* YMn2GeN (space group Cmcm, orthorhombic): DFT-r2SCAN shear modulus 65.5 GPa, Young's modulus 162 GPa, Poisson ratio 0.24, density 6.31 g/cm³, hydrostatic bulk modulus 102 GPa, universal anisotropy index 0.24
* W6AlSi (space group Pm-3, cubic): DFT-r2SCAN shear modulus 158 GPa, Young's modulus 400 GPa, Poisson ratio 0.26, density 15.9 g/cm³, hydrostatic bulk modulus 283 GPa, universal anisotropy index 0.29
* Cs2Ce2S5 (space group Cmce, orthorhombic): r²SCAN+rVV10 shear modulus 19.8 GPa, Young's modulus 51.8 GPa, Poisson ratio 0.30, density 4.68 g/cm³, hydrostatic bulk modulus 43.3 GPa, universal anisotropy index 1.0
* Li2AuSn (space group F-43m, cubic): DFT-r2SCAN shear modulus 27.9 GPa, Young's modulus 73.3 GPa, Poisson ratio 0.31, density 8.05 g/cm³, hydrostatic bulk modulus 65.0 GPa, universal anisotropy index 3.6
* MgNiP2O7 (space group P21/c, monoclinic): r²SCAN+U shear modulus 66.0 GPa, Young's modulus 169 GPa, Poisson ratio 0.28, density 3.59 g/cm³, hydrostatic bulk modulus 125 GPa, universal anisotropy index 0.38
* Mg2NiGa3 (space group Cmcm): DFT-r2SCAN shear modulus 36.6 GPa, Young's modulus 96.2 GPa, Poisson ratio 0.31, density 5.53 g/cm³, hydrostatic bulk modulus 85.6 GPa, universal anisotropy index 0.71
* Rh6CuZn (space group C2/m, monoclinic): DFT-r2SCAN shear modulus 106 GPa, Young's modulus 278 GPa, Poisson ratio 0.31, density 11.6 g/cm³, hydrostatic bulk modulus 243 GPa, universal anisotropy index 0.56
* Rh12ZnB6 (space group Im-3, cubic): DFT-r2SCAN shear modulus 72.2 GPa, Young's modulus 196 GPa, Poisson ratio 0.36, density 10.4 g/cm³, hydrostatic bulk modulus 233 GPa, universal anisotropy index 0.01
* LuIr2 (space group Fd-3m, cubic): DFT-r2SCAN shear modulus 101 GPa, Young's modulus 265 GPa, Poisson ratio 0.31, density 17.9 g/cm³, hydrostatic bulk modulus 226 GPa, universal anisotropy index 0.23
* strontium tellurite (space group C2, monoclinic): DFT-r2SCAN shear modulus 19.0 GPa, Young's modulus 48.7 GPa, Poisson ratio 0.28, density 4.84 g/cm³, hydrostatic bulk modulus 36.2 GPa, universal anisotropy index 0.43; vs experiment: SrTeO3 (phase not stated): density 4.82 g/cm³
* La3CuAg2In3 (space group P-62m, hexagonal): DFT-r2SCAN shear modulus 27.9 GPa, Young's modulus 73.1 GPa, Poisson ratio 0.31, density 7.63 g/cm³, hydrostatic bulk modulus 64.5 GPa, universal anisotropy index 0.48
* Ba6Rh2PtAg (space group R3, rhombohedral): DFT-r2SCAN shear modulus 8.5 GPa, Young's modulus 22.8 GPa, Poisson ratio 0.35, density 5.64 g/cm³, hydrostatic bulk modulus 25.0 GPa, universal anisotropy index 0.23
* HfSnS4 (space group C2/m, monoclinic): r²SCAN+rVV10 shear modulus 22.0 GPa, Young's modulus 54.8 GPa, Poisson ratio 0.24, density 5.13 g/cm³, hydrostatic bulk modulus 26.2 GPa, universal anisotropy index 5.1
* Rb2AuBi (space group Cmcm, orthorhombic): r²SCAN+rVV10 shear modulus 6.0 GPa, Young's modulus 16.1 GPa, Poisson ratio 0.34, density 6.28 g/cm³, hydrostatic bulk modulus 15.6 GPa, universal anisotropy index 3.7
* ScNbFeRu (space group P4mm, tetragonal): DFT-r2SCAN shear modulus 83.8 GPa, Young's modulus 214 GPa, Poisson ratio 0.28, density 7.90 g/cm³, hydrostatic bulk modulus 162 GPa, universal anisotropy index 0.40
* Cu3NbSeS3 (space group R3m, rhombohedral): DFT-r2SCAN shear modulus 27.1 GPa, Young's modulus 67.0 GPa, Poisson ratio 0.24, density 4.51 g/cm³, hydrostatic bulk modulus 42.2 GPa, universal anisotropy index 0.56